DFT results

PET-OMAD-S (machine-learned potential) run on tetragonal Y₂La₉Ca in P4/mmm, neutral antisite Ca on the La sublattice (site 1 of 4), 24-site supercell, all Δμ = 0 relative to the elemental phases finished: formation energy E_f = -0.35 eV